First-principles data

Formula & Symmetry & System & Functional & Remark & Result \\
\hline
Pt$_3$In$_2$ & P6$_3$/mmc, hexagonal & Ga substitutional on In (site 2 of 3), substitution level 1/16 & SevenNet-l3i5 (machine-learned potential) & - & substitution energy E$_{sub}$ -0.23 eV \\
Sn$_2$Si$_5$C & Pm, monoclinic & neutral Si antisite on the C site, 32-site supercell & PBEsol & - & electronic DOS in a window of about ±0.4 eV centered on the Fermi energy 0.269 states/eV per atom \\
Ca4Zr3TaN8 & R-3m & As substituting for N (next to 3 Ca and 3 Zr), 1 in 16 & r²SCAN+D3(BJ) & - & electronic DOS in a window of about ±0.4 eV centered on the Fermi energy 0.139 states/eV per atom \\
Ag$_3$Ga$_2$Al$_6$ & R$\bar{3}$m, rhombohedral & neutral N interstitial, 44-site supercell & r²SCAN & - & electronic DOS in a window of about ±0.4 eV centered on the Fermi energy 0.289 states/eV per atom \\
In$_4$SbTe$_3$ & I4/mmm, tetragonal & Br substitutional on Te (site 2 of 2), substitution level 1/12 & PET-OMAD-S (machine-learned potential) & - & substitution energy E$_{sub}$ -0.60 eV \\
Nb$_6$RhAu & Pm$\bar{3}$, cubic & neutral Rh antisite on the Au site, 32-site supercell & HISS & - & electronic DOS in a window of about ±0.4 eV centered on the Fermi energy 0.722 states/eV per atom \\
Cs$_2$NaNbOF$_5$ & I4mm, tetragonal & Ta substitutional on Nb, substitution level 1/4 & WC & doubtful: it includes the strain energy of another functional's geometry & substitution energy E$_{sub}$ -0.05 eV \\
MgZrRh & Pnma & Pd substituting for Rh, 1 in 8 & PBEsol & - & substitution energy E$_{sub}$ 0.09 eV \\